crystal, symmetry, case, theory, remark, result
Ag1 Mo1 Zr6(100) slab, C2/m, 7.0 Å film, PBEsol, -, mean density of states in a window of roughly ±0.2 eV centred on EF 1.219 states/eV per atom
AgAu3GeSb3, Pm-3m, -, vdW-DF-C09, doubtful: it includes the strain energy of another functional's geometry, mixing enthalpy with respect to Pm-3m Au4GeSb3 and Pm-3m Ag4GeSb3 -0.232 meV/atom
LaPrLi2In10, I4/mmm, -, MACE-MPA-0 (machine-learned potential), -, B0 37 GPa
Bi3 Se2 Te2(001) slab, C2/m, 14.8 Å film, r2SCAN+D4, -, vacuum work function 4.04 eV
F1 H1 Mg4 N2, Imma, -, WC, doubtful: it includes the strain energy of another functional's geometry, formation energy per atom -1.17 eV per atom
ordered In0.8Al0.2P0.4As0.6, Cm, "neutral vacancy on the In sublattice (V_In) (site 1 of 4), 30-atom cell", r2SCAN, -, "avg. 1NN radial relaxation around the defect (+ outward, − inward) -0.104 Å; maximum atomic displacement in the host lattice 0.402 Å"
Co1 Si1 Ti1, P-62m, -, r2SCAN, -, power reflection coefficient at 589 nm 56.26 %; index of refraction n for 589 nm light 3.792; index of refraction n for 193 nm light 2.127; Im(ñ) at 193 nm 1.886
La2NiAgZn, P21/m, "(010) surface, 6.7 Å film", PBEsol, -, surface energy γ 1.07 J/m2